| crystal | space group | case | theory | remark | result |
|---|---|---|---|---|---|
| rhombohedral B₇P₃As₂Sb₂ | R3m | - | PET-MAD-S 1.6 (machine-learned potential) | - | lowest zone-centre optic mode frequency (negative when imaginary) 70.17 1/cm |
| rhombohedral hafnium vanadium oxide Hf₃VO₈ | R3̄m | - | PET-OMat-S (machine-learned potential) | - | lowest zone-centre optic mode frequency (negative when imaginary) 81.14 1/cm |
| tetragonal Fe-Pd compound FePd₅ | P4/mmm | - | SevenNet-l3i5 (machine-learned potential) | - | lowest zone-centre optic mode frequency (negative when imaginary) 50.34 1/cm |
| alpha-manganese sulphate | - | -3.6% (001) biaxial strain | r²SCAN | doubtful | lowest zone-centre optic mode frequency (negative when imaginary) -34.63 1/cm |
| rhombohedral Au-Pd compound AuPd₄ | R3̄m | - | PET-OMat-S (machine-learned potential) | - | lowest zone-centre optic mode frequency (negative when imaginary) 43.86 1/cm |
| monoclinic potassium thorium selenide K₄ThSe₄ | C2/m | - | SevenNet-l3i5+D3(BJ) (machine-learned potential) | - | lowest zone-centre optic mode frequency (negative when imaginary) 52.37 1/cm |
| orthorhombic uranyl oxide (UO₃) | P2₁2₁2₁ | under +3.6% shear between [100] and [010] | r²SCAN | - | lowest zone-centre optic mode frequency (negative when imaginary) 64.49 1/cm; relative permittivity ε_r (electronic contribution, averaged over directions) 5.771; directionally averaged long-wavelength refractive index 2.402 |
| trigonal calcium iron niobium oxide Ca₃FeNb₂O₉ | P3̄m1 | - | PBEsol | - | lowest zone-centre optic mode frequency (negative when imaginary) -182.3 1/cm |
| WS2 | - | sheet, -0.5% biaxial strain in its plane | PBEsol | - | lowest zone-centre optic mode frequency (negative when imaginary) 296.1 1/cm |
| monoclinic InAl₂GaAs₂Bi₂ | Cm | - | PBEsol | - | lowest zone-centre optic mode frequency (negative when imaginary) 24.27 1/cm; reflectance at 589 nm 45.11 %; refractive index n (λ = 589 nm) 4.520; k (589 nm) 1.571; refractive index n (λ = 193 nm) 0.852; k (193 nm) 2.245 |
| orthorhombic lanthanum cobalt gallium silicide LaCoGaSi | Cmcm | - | PBEsol | - | lowest zone-centre optic mode frequency (negative when imaginary) 33.89 1/cm |
| tetragonal potassium hexabromotitanate(IV) (K₂TiBr₆) | I4/m | - | PBEsol | - | lowest zone-centre optic mode frequency (negative when imaginary) 22.95 1/cm; relative permittivity ε_r (electronic contribution, averaged over directions) 4.452; absorption edge at α = 10 μm⁻¹ 1.763 eV; reflectance at 589 nm 32.08 %; refractive index n (λ = 589 nm) 2.229; k (589 nm) 1.643 |